{"formula": "MgHgS2", "sg": "No. 8", "xc": "DFT-PBEsol", "calculated smallest direct gap [eV]": 1.313}
{"formula": "LaRhSi3", "sg": "No. 42", "xc": "PBEsol+DMFT", "largest lasting moment of a d shell in the paramagnet [μB]": 0.000, "largest instantaneous moment of a d shell [μB]": 1.152, "mass enhancement of the quasiparticles": 1.016}
{"formula": "SnZrPb2O7", "sg": "C2", "xc": "B3LYP", "calculated band gap [eV]": 1.52}
{"formula": "K2NaBi", "sg": "No. 194", "case": "(0001) biaxial strain, ε∥ = -3%, ε⊥ = 0", "xc": "DFT-PBEsol", "lowest optical phonon at the zone centre (negative if imaginary) [cm⁻¹]": 32.87}